GGA-PBE gives Mn3C (space group Pnma, no. 62) a computed band-gap energy of 0.00 eV.
PET-MAD-S 1.6 (machine-learned potential) gives Cr3MoO12 (space group P4mm, no. 99) (remark: without LO-TO splitting) a highest Γ-point phonon frequency of 1034 cm⁻¹.
r²SCAN predicts that ThSb2 (space group P4/nmm) (+0.75% biaxial strain in the (110) plane) has a density of states within about 0.2 eV of the Fermi energy of 0.368 states/eV per atom, an energy relative to the unstrained structure of 1.813 meV per atom and a mean in-plane normal stress in the tension-positive convention of 1.240 GPa.
rev-vdW-DF2 gives a freestanding sheet of PTeSbSe2 (remark: doubtful) an ionisation energy of 4.93 eV.